Calculated properties

Fm-3m CsH(100) on Cm B4C(010) by r2SCAN+rVV10 with HSE06 band edges → ΔE_v (CsH relative to B₄C) 0.54 eV, ΔE_c (CsH relative to B₄C) -0.02 eV
SnF₃ (110)/PdP₂O₆ (010) interface by r2SCAN+rVV10 with HSE06 band edges → ΔE_v (SnF₃ relative to PdP₂O₆) -0.15 eV, ΔE_c (SnF₃ relative to PdP₂O₆) -0.14 eV
FeSe₂ (001)/RbNdS₂ (101̄4) interface by r2SCAN+rVV10 with HSE06 band edges (remark: 4f levels left out) → ΔE_v (FeSe₂ relative to RbNdS₂) 0.39 eV, ΔE_c (FeSe₂ relative to RbNdS₂) -1.13 eV
6H SiC (0001)B/Hf₂N₂S (0001) interface by r2SCAN+rVV10 with HSE06 band edges → ΔE_v (SiC relative to Hf₂N₂S) 0.87 eV, ΔE_c (SiC relative to Hf₂N₂S) 2.03 eV
BeTe (100)/ZnSnAs₂ (100) interface, lattice match 3 by HSE (remark: not checked against measurements) → ΔE_v (BeTe relative to ZnSnAs₂) -0.09 eV
GeSb₂Te₄ (0001)/GeSe (001) interface by r2SCAN+rVV10 with HSE06 band edges (remark: this method missed its lab check) → ΔE_v (GeSb₂Te₄ relative to GeSe) 0.11 eV, ΔE_c (GeSb₂Te₄ relative to GeSe) -1.09 eV
MgGeP₂ (101)/MgGeAs₂ (101) interface, lattice match 2 by r2SCAN+rVV10 with dielectric-dependent hybrid r2SCAN band edges (remark: this method missed its lab check) → ΔE_v (MgGeP₂ relative to MgGeAs₂) -0.58 eV, ΔE_c (MgGeP₂ relative to MgGeAs₂) 0.00 eV
I-42d ZnSnP2(101) on I-42d CuInS2(101), fit 2 by HSE (remark: this method missed its lab check) → ΔE_v (ZnSnP₂ relative to CuInS₂) 0.33 eV